With PBEsol, we obtain for Ba2Mg3CdGe4 (C222) a bulk modulus B_0 of 49 GPa.
With vdW-DF2, we obtain for ordered CuGa0.5In1.5 (P-4m2) an electronic DOS in a window of about ±0.2 eV centered on the Fermi energy of 0.342 states/eV per atom.
Calculations on MgCdZnSe3 (P3m1) with PBEsol yield a C13 of 36.18 GPa, a C33 of 90.48 GPa, a C44 of 15.03 GPa, a ν_VRH of 0.349, an isotropic aggregate V_P of 4.024 km s⁻¹ and a polycrystalline transverse sound velocity of 1.939 km s⁻¹.
With HSE06, we obtain for Ti2Pt2NiCuZn2 (P-4m2) a V/N of 14.0 Å^3/atom.
With WC, we obtain for AuGeBi (P3m1) a frequency of the lowest Γ-point optical mode (negative values denote imaginary frequencies) of 79.99 cm^-1.
With HSE06, we obtain for HfMoGe (Pnma) an electronic DOS in a window of about ±0.4 eV centered on the Fermi energy of 0.327 states/eV per atom.
Calculations on Ti4LiAg (P4/mmm) with HSE06 (remark: doubtful: it includes the strain energy of another functional's geometry) yield an E_f of 0.06 eV per atom.
With HSE06, we obtain for V4Cr (I4/m) a calculated bandgap of 0.00 eV.
Calculations on ScNb2Mn3 (P4/mmm) (under 8 GPa pressure) with r2SCAN+SOC (remark: doubtful: the cells may be in different spin or electronic states, so their differences needn't come from the stated change) yield a net spin moment of 0.23 Bohr magnetons per atom.
With r2SCAN, we obtain for Ba4Zn2AsP3 (Cm) a max. Γ phonon freq. (computed cell) of 268.2 cm^-1 and a Ba2ZnAs2–Ba2ZnP2 mixing energy (Ibam endmembers as reference) of 1.599 meV per atom.
With evGW@r2SCAN, we obtain for AlP (P4_2/mnm) a calculated bandgap of 2.82 eV. Experimentally, AlP (phase not stated) has a band gap of 2.45 eV (approximate).
With DD-RSH-CAM, we obtain for Rb2ZnGeSe4 (I-42m) (-3% biaxial (100) strain at constant perpendicular cell length) a calculated direct gap E_g,dir of 3.681 eV.